tetragonal ZnAgSe2 in P-4m2, tetragonal by DFT-r2SCAN => bulk modulus 60 GPa
cubic Tc2WV in Fm-3m, cubic, spin-orbit: if heavy by Eliashberg theory (on r2SCAN's linear response, with PBEsol's spin-orbit correction) => superconducting temperature by isotropic Eliashberg theory in r2SCAN, with any correction for spin-orbit coupling 8.6 K, superconducting temperature by anisotropic Eliashberg theory in r2SCAN, with any correction for spin-orbit coupling 9.0 K, electron-phonon coupling λ in r2SCAN, with any correction for spin-orbit coupling 0.78, logarithmic mean energy of the phonons that couple in r2SCAN, with any correction for spin-orbit coupling 21.7 meV, Sommerfeld coefficient γ in r2SCAN, with any correction for spin-orbit coupling 13.83 mJ/(mol K²), London penetration depth without defects in r2SCAN, with any correction for spin-orbit coupling 45 nm
rhombohedral Al4ZnP4S in R3m, rhombohedral by DFT-HSE06 => calculated least direct gap 3.17 eV, density 2.67 g/cm³, energy above competing phases 3 meV/atom
orthorhombic SnPdMg in Pnma, orthorhombic by DFT-r2SCAN => formation energy -0.52 eV/atom